With PBEsol+D3, we obtain for Ag3PTe2S2 [Pc] (remark: doubtful: it includes the strain energy of another functional's geometry) an energy of mixing from Ag3PS4 and Ag3PTe4 in the Pmn21 structure of 29.24 meV/atom.
With SCAN+rVV10, we obtain for Ag6P2Te7S [Pm] (remark: doubtful: it includes the strain energy of another functional's geometry) an energy of mixing from Ag3PS4 and Ag3PTe4 in the Pmn21 structure of 9.836 meV/atom.